{"formula": "IGZO", "sg": "P2/m", "case": "O_i-Si_Ga associate, Ga and Zn ordered in rows, charge -1, C1 symmetry, local vibrational mode: the highest of 4", "xc": "DFT-r2SCAN", "share of the mode's kinetic energy (on the defect's O)": 0.57, "share of the mode's kinetic energy (on an O 1.66 Å from the defect's Si)": 0.22, "share of the mode's kinetic energy (on the defect's Si)": 0.08, "share of the mode's kinetic energy (on an O 1.70 Å from the defect's Si)": 0.05, "share of the mode's kinetic energy (on a nearby O)": 0.03}